{"formula": "Cu₃Ca₂", "case": "(10-10)-oriented slab, around 11 angstroms thick, outermost calcium swapped out for lithium", "xc": "DFT (r2SCAN)", "remark": "doubtful", "DOS within ~0.2 eV of E_F [states/eV per atom]": 0.595}
{"formula": "double perovskite Ba2CdWO6", "sg": "Fm-3m", "case": "Hg substituting for Cd, 1 in 4", "xc": "r2SCAN+D3(BJ)", "ΔE_sub [eV]": 2.56}